{"compound": "monoclinic HfO2", "space_group": "P21/c", "system": "C on O's site, on the O site with 4 Hf neighbours at a mean 2.20 Å, net spin 1 μB at charge +1 and 0 μB at charge 0, in a metastable form at charge +1", "method": "HSE06", "remark": "one charge is never the lowest (negative U)", "(+/0) thermodynamic transition level above the valence band edge [eV]": 2.84, "(+/0) thermodynamic transition level below the conduction band edge [eV]": 2.88}
{"compound": "3C-SiC", "space_group": "F-43m", "system": "C on Si's site next to O on C's site, in its lowest form at each charge", "method": "HSE06", "remark": "not checked against measurements", "(2+/+) thermodynamic transition level above the valence band edge [eV]": 1.30, "pressure coefficient of the (+2/+1) charge transition level with respect to the valence band edge [meV/GPa]": 4, "pressure coefficient of E_C − ε(+2/+1) [meV/GPa]": -6}